Simulation summary

crystal & symmetry & case & method & result \\
\hline
intermetallic CdPt$_5$Pd$_2$ & I4/mmm & +1.8% shear strain between [001] and [100] & LDA & density of states within about 0.2 eV of the Fermi level 1.218 states/eV per atom \\
LiSbO2 & P21/m & - & HSE06+D3 & theoretical smallest direct gap 4.349 eV \\
BaBiSe$_2$F & P4/nmm & - & HSE & onset of strong absorption (10 per μm) 1.403 eV; reflectance at 589 nm 47.96 %; refractive index at 589 nm 4.248; extinction coefficient at 589 nm 2.261; refractive index at 193 nm 1.856; extinction coefficient at 193 nm 0.971 \\
K$_3$RbCdP$_2$ (potassium rubidium cadmium phosphide) & R3m & - & PET-MAD-S 1.6 (machine-learned potential) & formation energy -0.48 eV per atom \\